According to HSE06, trigonal Al$_{3}$Co$_{4}$Nb$_{2}$ (P$\bar{3}$m1, no. 164) has a magnetic moment per atom of 0.7 μB/atom.

According to BLYP, double perovskite CoFeLa$_{2}$O$_{6}$ (R$\bar{3}$, no. 148) (ε_[0001] = -2.25%, uniaxial) has a magnetic moment per atom of 0.5 μB/atom.

At the HSE06 level, tetragonal AlGaPd$_{2}$Co$_{2}$Ti$_{2}$ (P$\bar{4}$m2, no. 115) (using the Mn$_{2}$Co$_{2}$Pd$_{2}$GaAl cell parameters) shows a magnetic moment per atom of 0.5 μB/atom.

According to WC, tetragonal GaPt$_{2}$Fe (I4/mmm, no. 139) (ε_[001] = +2%, uniaxial) has a magnetic moment per atom of 0.8 μB/atom.

At the LDA level, tetragonal FeScO$_{3}$ (P4mm, no. 99) shows a magnetic moment per atom of 0.0 μB/atom.

At the TASK level, tetragonal Sn$_{2}$FeVMn$_{4}$N$_{2}$ (I4/mmm, no. 139) (using the Mn$_{4}$VFeGe$_{2}$N$_{2}$ cell parameters) (remark: doubtful) shows a magnetic moment per atom of 1.2 μB/atom.

According to r2SCAN, tetragonal GaFe$_{6}$Ta (P4/mmm, no. 123) (ε_[001] = +1.5%, uniaxial) has a magnetic moment per atom of 1.5 μB/atom.

At the WC level, FeAu7 (Fm-3m) shows a magnetic moment per atom of 0.4 μB/atom.

According to BEEF-vdW, Co3Ru2 (P4/mmm) has a magnetic moment per atom of 0.8 μB/atom.

At the HSE12s level, hexagonal MnS (P6$_{3}$mc, no. 186) (remark: not the ground state) shows a magnetic moment per atom of 2.5 μB/atom.

At the MS1 level, tetragonal InCuCoCr (P4/nmm, no. 129) shows a magnetic moment per atom of 1.1 μB/atom.

According to r2SCAN, MnFe4Co4Ni (P4mm) (+3% uniaxial strain along [110]) has a magnetic moment per atom of 2.1 μB/atom.

At the HSE06 level, monoclinic Fe$_{2}$Se$_{3}$O$_{12}$ (P2$_{1}$/c, no. 14) (remark: not the ground state) shows a magnetic moment per atom of 0.6 μB/atom.

According to HSE06, orthorhombic CrSiO3 (Pmma, no. 51) (remark: not the ground state) has a magnetic moment per atom of 0.8 μB/atom.

At the AM05+SOC level, L21 AlCo$_{2}$Nb shows a magnetic moment per atom of 0.5 μB/atom. When AlCo2Nb (Fm-3m) is measured, the saturation moment per atom is 0.338 μB (L2_1).

At the PBEsol level, rhombohedral CrHf$_{3}$N$_{4}$ (R$\bar{3}$m, no. 166) shows a magnetic moment per atom of 0.2 μB/atom.

At the WC level, orthorhombic Ni$_{5}$Fe (Pmmm, no. 47) (sheared by +3.38% between the [001] and [010] axes) shows a magnetic moment per atom of 0.9 μB/atom.

At the rev-vdW-DF2 level, hexagonal MoV$_{2}$S$_{4}$Se$_{2}$ (P$\bar{6}$m2, no. 187) (using the W$_{2}$MoS$_{4}$Se$_{2}$ cell parameters) shows a magnetic moment per atom of 0.2 μB/atom.

According to WC, tetragonal Ru$_{3}$MnTi$_{2}$ (P4/mmm, no. 123) has a magnetic moment per atom of 0.5 μB/atom.

According to PBEsol+U+SOC, tetragonal UYO$_{4}$ (P4/mmm, no. 123) (+2.4% (001) biaxial strain) has a magnetic moment per atom of 0.1 μB/atom.

At the r2SCAN level, trigonal Fe$_{2}$MgSr$_{3}$O$_{9}$ (P$\bar{3}$m1, no. 164) (-4.5% (0001) biaxial strain) shows a magnetic moment per atom of 0.0 μB/atom.

At the PBEsol level, Fe6BSi2 (P-62m) (+3% biaxial strain in the (0001) plane) shows a magnetic moment per atom of 1.3 μB/atom.

At the PBEsol level, rhombohedral CoIrZr$_{2}$ (R$\bar{3}$m, no. 166) (using the Ti$_{2}$IrCo cell parameters) shows a magnetic moment per atom of 0.0 μB/atom.

At the r2SCAN level, monoclinic In$_{3}$Cd$_{2}$ZnMn (C2/m, no. 12) shows a magnetic moment per atom of 0.5 μB/atom.

According to r2SCAN+rVV10, trigonal Nb$_{2}$MnS$_{4}$Se$_{2}$ (P3m1, no. 156) (spins antiparallel between neighbouring (0001) planes) has a magnetic moment per atom of 0.0 μB/atom.

According to PBEsol, rhombohedral In$_{2}$CoFe$_{4}$ (R$\bar{3}$m, no. 166) (ε_[0001] = -0.75%, uniaxial) has a magnetic moment per atom of 1.4 μB/atom.

At the HSE12s level, orthorhombic Cu$_{3}$Pt$_{2}$Ni (Pmmm, no. 47) shows a magnetic moment per atom of 0.3 μB/atom.

At the PBEsol level, PbVS3 (Cmc21) (spins alternating (001) planes) shows a magnetic moment per atom of 0.0 μB/atom.

According to HSE06, triclinic C$_{10}$H$_{14}$FeN$_{4}$O$_{12}$ (P$\bar{1}$, no. 2) (at p = 4 GPa) has a magnetic moment per atom of 0.1 μB/atom.

At the r2SCAN level, orthorhombic MnB$_{4}$ (Immm, no. 71) (-1.2% (100) biaxial strain) shows a magnetic moment per atom of 0.1 μB/atom.

According to r2SCAN+D3(BJ), triclinic VI$_{5}$ (P$\bar{1}$, no. 2) (at p = 6 GPa) has a magnetic moment per atom of 0.1 μB/atom.

According to PBEsol, tetragonal Ga$_{2}$CuIr$_{2}$FeTi$_{2}$ (P$\bar{4}$m2, no. 115) has a magnetic moment per atom of 0.1 μB/atom.